Q: What does SevenNet-0 (machine-learned potential) give for Zn₂Pt₂Si (No. 164)?
A: The softest optical mode frequency at q = 0 (negative if unstable) is 86.46 cm^-1.

Task: estimate the DFT (r2SCAN) result for TaSi₃Ge₄ (No. 6) (remark: without LO-TO splitting).
Answer: maximum zone-center phonon frequency (no LO-TO splitting) 442 cm^-1

Task: estimate the DFT-PBEsol result for ordered Cd₀.₇₅Zn₀.₂₅Se (No. 115).
Answer: CBM effective mass 0.06 m_0

Task: estimate the hybrid DFT (HSE06) result for ordered ZnGa₀.₅Al₀.₅ (No. 12) (at p = 8 GPa) (remark: without LO-TO splitting).
Answer: maximum zone-center phonon frequency (no LO-TO splitting) 291 cm^-1